hydroxylated (001) face of anatase-phase TiO2 bearing 4.7 terminal OH groups per square nanometer, surface O atom (bonded to Ti, and to Si of the adsorbate; accepting an H bond from O; 0.1 Å above the adsorbate-free surface's top heavy atom) beside the adsorbed product of the step O-H* + Si2Cl6 → O-Si(SiCl3)Cl2* + HCl (SiCl3 = trichlorosilyl), surface concentration Γ = 0.78 nm⁻²; PBEsol ΔSCF on r2SCAN+rVV10 geometries (remark: its lab check passed, but had no case like this; the real surface's full reconstruction is left out; the product may have lower forms); O 1s core ionization energy (relative to the vacuum level of the surface with no adsorbate, calibrated using one experimental peak) 536.75 eV; oxygen 1s core-electron binding energy shift (ΔCEBE) from the same level in the substrate 1.06 eV
trimethylsilylated α-cristobalite SiO2(101) (2.4 OSiMe3/nm², 2.4 OH/nm²), surface O atom (bonded to H and Si, and to Si of the adsorbate; 3.3 Å below the adsorbate-free surface's top heavy atom) beside intact adsorbed SiCl2, surface concentration Γ = 0.61 nm⁻²; r2SCAN ΔSCF on r2SCAN+rVV10 geometries (remark: its lab check passed, but had no case like this; one of several forms of this termination; at best metastable, as a reacted form is lower); O 1s core ionization energy (relative to the vacuum level of the surface with no adsorbate, calibrated using one experimental peak) 538.95 eV; oxygen 1s core-electron binding energy shift (ΔCEBE) from the same level in the substrate 1.68 eV; initial-state contribution to the O 1s core-level shift relative to the substrate peak 1.84 eV; final-state (screening) contribution to the O 1s binding energy shift from the substrate line -0.16 eV
bare Cu(111), O atom (bonded to C and Si, and to Cu of the surface; one of 2 alike) of intact adsorbed SiMe(OMe)3, coverage 1.14 per nm²; r2SCAN ΔSCF on r2SCAN+rVV10 geometries (remark: its lab check passed, but had no case like this; the hole is probably overscreened in this small cell); binding energy of the O 1s photoemission line (zero at the Fermi level, calibrated using one measured line) 532.94 eV
hydroxylated monoclinic HfO2(001), with 7.6 bridging OH per nm², surface O atom (bonded to 2 Hf, and to Zr of the adsorbate; 0.1 Å below the adsorbate-free surface's top heavy atom; one of 2 alike) beside reacted ZrCp(NMe2)3 (turned into C11H24N3Zr (with H from the slab, on Hf and O)), coverage 0.95 per nm²; HSE06 ΔSCF on r2SCAN+rVV10 geometries (remark: its lab check passed, but had no case like this; other products may be lower); O 1s core ionization energy (relative to the vacuum level of the surface with no adsorbate, calibrated using one experimental peak) 534.80 eV; oxygen 1s core-electron binding energy shift (ΔCEBE) from the same level in the substrate -0.51 eV